Simulation summary

Formula & Symmetry & Case & Method & Remark & Formation energy [eV per atom] \\
\hline
Hf4ZnGaN2 & P-6m2 & - & DFT (r2SCAN) & - & -1.2 \\
Pt$_{5}$TiGe$_{3}$ & Amm2, no. 38 & - & vdW-DF2 & doubtful: it includes the strain energy of another functional's geometry & -0.2 \\
Ca$_{4}$SbBr$_{5}$ & C2/m, no. 12 & - & DFT (PBEsol) & - & -1.9 \\
Mg$_{2}$LaBiO$_{6}$ & R3, no. 146 & R3 configuration, 50% heteroatomic pairs & MACE-MPA-0 (machine-learned potential) & - & -2.4 \\
Ca$_{2}$Sc$_{3}$S$_{6}$ & C2/m, no. 12 & - & DFT (PBEsol) & - & -2.1 \\
Mg$_{7}$Tl & P$\bar{6}$m2, no. 187 & - & DFT (PBEsol) & - & 0.0 \\
Na$_{2}$PuCl$_{6}$ & C2/m, no. 12 & - & PET-OMat-S (machine-learned potential) & - & -2.0 \\
RbKC2 & P-1 & - & DFT (r2SCAN) & - & 0.1 \\
Pd$_{2}$AgCu$_{3}$ & I4/mmm, no. 139 & - & r2SCAN+D3(BJ) & - & -0.1 \\
SrPdP$_{2}$O$_{6}$ & R3, no. 146 & - & DFT (PBEsol) & - & -1.9 \\
Zr3Ti3Sn2Si & P-62m & - & DFT (PBEsol) & - & -0.7 \\
bismuth sodium titanate & C2/c, no. 15 & - & LAK & doubtful: it includes the strain energy of another functional's geometry & -2.7 \\